Computed values

compound, case, functional, remark, "log10 of the net rate per site in s⁻¹, ignoring competing reactions (250 °C)", "log10 of the net rate per site in s⁻¹, ignoring competing reactions (400 °C)", "log10 of the net rate per site in s⁻¹, ignoring competing reactions (550 °C)"
amorphous SiO2 surface with an OH density of 4.1 nm⁻², "reaction O-[C3H9Si]* + WF6 → O-WF5* + [C3H9Si]F at a full inhibitor layer of (dimethylamino)trimethylsilane (bound by SiMe3(NMe2) + H* → SiC3H9* + C2H7N; 2.8 per nm²), less one molecule per cell,, lateral cell area 1.45 nm², under 10 Pa of gas", transition-state theory on r2SCAN+rVV10, not checked against measurements; one patch of a glass that a learned potential made; the slab has a lower form; with estimated vibrations, -13.5, -10.5, -8.6